Computed values

compound & space group & theory & result \\
\hline
tetragonal IrPt6Rh & P4/mmm & DFT-r2SCAN & plasma energy ħω_p 7.09 eV; rms band velocity at the Fermi level 4.31 ×10⁵ m/s; product of resistivity and mean free path 4.64 ×10⁻¹⁶ Ω m²; lowest plasma frequency ωp 6.64 eV; ωp,max 7.31 eV; electrical resistivity times electron mean free path (ρ·λ) for transport along the best axis 4.44 ×10⁻¹⁶ Ω m² \\
monoclinic C4HfNb2Ta & P2/m & DFT-r2SCAN & CIELAB lightness L* 67; CIE a* 8; CIE 1976 b* coordinate 8; chroma (C*ab) 12 \\
monoclinic C4H6Cl2CuN2O2 & Pc & r²SCAN+rVV10 & shear modulus of elasticity 9.0 GPa; elastic modulus 23.5 GPa; transverse contraction ratio 0.30; ρ 2.30 g cm⁻³; bulk modulus of elasticity 18.1 GPa; Ranganathan–Ostoja-Starzewski anisotropy index 1.1 \\
tetragonal NbV3W4 & P4/mmm & DFT-r2SCAN & ε2^inter(0.5 eV) 46; ε2^inter(0.75 eV) 31; ε2^inter(1 eV) 26; ε2^inter(1.25 eV) 25; ε2^inter(1.5 eV) 25; ε2^inter(2 eV) 24 \\